Computed values

DFT (r2SCAN) run on SrAu2GaSn in No. 119, 119Sn Mössbauer spectrum finished: δ_IS (Sn, rel. to CaSnO3 or SnO2) = 1.98 mm/s, electric quadrupole splitting at the tin nucleus = 0.82 mm/s, principal component of the electric field gradient at the tin site = -9.84 ×10²¹ V/m², electric field gradient asymmetry η at the tin nucleus = 0.00
r2SCAN+rVV10 run on SnSO4 in No. 2, 119Sn Mössbauer spectrum finished: δ_IS (Sn, rel. to CaSnO3 or SnO2) = 3.83 mm/s, electric quadrupole splitting at the tin nucleus = 1.37 mm/s, principal component of the electric field gradient at the tin site = -16.4 ×10²¹ V/m², electric field gradient asymmetry η at the tin nucleus = 0.15
r2SCAN+rVV10 run on SrSnOSe in Pnma, 119Sn Mössbauer spectrum finished: δ_IS (Sn, rel. to CaSnO3 or SnO2) = 2.78 mm/s, electric quadrupole splitting at the tin nucleus = 2.27 mm/s, principal component of the electric field gradient at the tin site = -27.4 ×10²¹ V/m², electric field gradient asymmetry η at the tin nucleus = 0.09
DFT (r2SCAN) run on Y2Pd6Sn in No. 164, 119Sn Mössbauer spectrum finished: δ_IS (Sn, rel. to CaSnO3 or SnO2) = 1.58 mm/s, electric quadrupole splitting at the tin nucleus = 1.08 mm/s, principal component of the electric field gradient at the tin site = -13.0 ×10²¹ V/m², electric field gradient asymmetry η at the tin nucleus = 0.00
DFT (r2SCAN) run on V2Pd9Sn in No. 123, 119Sn Mössbauer spectrum finished: δ_IS (Sn, rel. to CaSnO3 or SnO2) = 1.69 mm/s, electric quadrupole splitting at the tin nucleus = -0.07 mm/s, principal component of the electric field gradient at the tin site = 0.86 ×10²¹ V/m², electric field gradient asymmetry η at the tin nucleus = 0.00
r2SCAN+rVV10 run on Ni2SnTe2 in No. 194, 119Sn Mössbauer spectrum finished: δ_IS (Sn, rel. to CaSnO3 or SnO2) = 1.95 mm/s, electric quadrupole splitting at the tin nucleus = -1.20 mm/s, principal component of the electric field gradient at the tin site = 14.5 ×10²¹ V/m², electric field gradient asymmetry η at the tin nucleus = 0.00
DFT (r2SCAN) run on Bi2CoSnO6 in No. 14, 119Sn Mössbauer spectrum finished: δ_IS (Sn, rel. to CaSnO3 or SnO2) = 0.23 mm/s, electric quadrupole splitting at the tin nucleus = -0.16 mm/s, principal component of the electric field gradient at the tin site = 1.83 ×10²¹ V/m²
DFT (r2SCAN) run on LaCuSnSe2S in No. 63, 119Sn Mössbauer spectrum finished: δ_IS (Sn, rel. to CaSnO3 or SnO2) = 3.97 mm/s, electric quadrupole splitting at the tin nucleus = 0.36 mm/s, principal component of the electric field gradient at the tin site = -4.08 ×10²¹ V/m², electric field gradient asymmetry η at the tin nucleus = 0.64
DFT (r2SCAN) run on Ag2Sn in No. 139, 119Sn Mössbauer spectrum finished: δ_IS (Sn, rel. to CaSnO3 or SnO2) = 2.37 mm/s, electric quadrupole splitting at the tin nucleus = 1.08 mm/s, principal component of the electric field gradient at the tin site = -13.0 ×10²¹ V/m², electric field gradient asymmetry η at the tin nucleus = 0.00
DFT (r2SCAN) run on Nb5SnGe2 in No. 140, 119Sn Mössbauer spectrum finished: δ_IS (Sn, rel. to CaSnO3 or SnO2) = 1.52 mm/s, electric quadrupole splitting at the tin nucleus = -0.43 mm/s, principal component of the electric field gradient at the tin site = 5.14 ×10²¹ V/m², electric field gradient asymmetry η at the tin nucleus = 0.00
DFT (r2SCAN) run on Ni2SnSb in No. 187, 119Sn Mössbauer spectrum finished: δ_IS (Sn, rel. to CaSnO3 or SnO2) = 1.84 mm/s, electric quadrupole splitting at the tin nucleus = -0.88 mm/s, principal component of the electric field gradient at the tin site = 10.6 ×10²¹ V/m², electric field gradient asymmetry η at the tin nucleus = 0.00
DFT (r2SCAN) run on CuSnSbS4 in No. 74, 119Sn Mössbauer spectrum finished: δ_IS (Sn, rel. to CaSnO3 or SnO2) = 1.54 mm/s, electric quadrupole splitting at the tin nucleus = 0.33 mm/s, principal component of the electric field gradient at the tin site = -3.96 ×10²¹ V/m², electric field gradient asymmetry η at the tin nucleus = 0.34